crystal & space group & system & theory & nearest F–Cu separation [Å] & displacement of F from the ideal lattice site [Å] \\
\hline
copper (Cu) & Fm$\bar{3}$m & substitutional Mn-F pair (both on Cu sites), 108-site supercell, r = 4.59 Å, lattice-site spacing 4.37 Å, no neighbours of the host in common & r²SCAN & 2.23 & 0.39 \\